DFT (LDA) run on Hf4FePt (No. 124), substitutional Os on the Fe site, 1 in 4 finished: mean density of states in a window of roughly ±0.4 eV centred on EF = 1.067 states/eV per atom
DFT-r2SCAN run on SnGe3 (I-42d), In substituting for Sn, 1 in 8 finished: mean density of states in a window of roughly ±0.4 eV centred on EF = 0.131 states/eV per atom
DFT-PBEsol run on Ba3Au4Al4 (No. 121), neutral interstitial Al, 33-atom cell, from the pure elements finished: formation enthalpy = 1.2 eV
PBEsol+D3(BJ) run on rutile SnO2 (P42/mnm), (101) surface, 13.3 Å film finished: IP = 7.0 eV; vs experimental value: SnO2 (P42/mnm): ionisation energy = 7.9 eV (valence band maximum relative to vacuum)
optB88-vdW run on RuSn2 (No. 140), substitutional In on the Sn site, 1 in 16 (remark: doubtful: it includes the strain energy of another functional's geometry) finished: substitutional energy = -0.1 eV
DFT-PBEsol run on ordered InP0.5As0.25Sb0.25(11-20) (No. 156), 10.7 Å film finished: IP = 4.9 eV
DFT-HSE06 run on WAgCu (I4mm), (110) surface, 13.5 Å film finished: calculated VBM–CBM gap = 0.0 eV
PET-MAD-S 1.6 (machine-learned potential) run on TaWMo2(110) (No. 123), 4.5 Å film finished: specific surface energy = 3.0 J m⁻²
SevenNet-l3i5 (machine-learned potential) run on CaScBi2 (R-3m) finished: B0 = 38 GPa
DFT (LDA) run on Cu3Zn (Pm-3m), (111) surface, 4.2 Å film (remark: doubtful: the k-mesh, or the interpolation on it, may be too coarse) finished: mean density of states in a window of roughly ±0.2 eV centred on EF = 0.380 states/eV per atom
WC run on La3ZnN, thin film exposing the (11-20) face, about 11 Å thick (on the ordered crystal's own axes) finished: mean density of states in a window of roughly ±0.2 eV centred on EF = 0.916 states/eV per atom
DFT-r2SCAN run on Pb4SnSSe4(11-20) (No. 160), 4.3 Å film finished: specific surface energy = 0.2 J m⁻²
DFT-r2SCAN run on Co2Pd3Ni4 (C2/m) finished: mean density of states in a window of roughly ±0.2 eV centred on EF = 0.887 states/eV per atom, spin polarization near the Fermi level = -73.62 %, largest atomic spin magnetic moment = 2.120 μB
DFT-HSE06 run on NaSO2Br (No. 11) finished: calculated Eg (direct) = 2.557 eV, hole effective mass mh* harmonically averaged over directions = 0.782 m₀
AM05 run on UWB4 (No. 65) (remark: doubtful: it includes the strain energy of another functional's geometry) finished: formation enthalpy = -0.5 eV per atom
DFT-PBEsol run on ordered Sb2S0.5Te2.5, atomically thin sheet finished: E_vac − E_CBM = 4.3 eV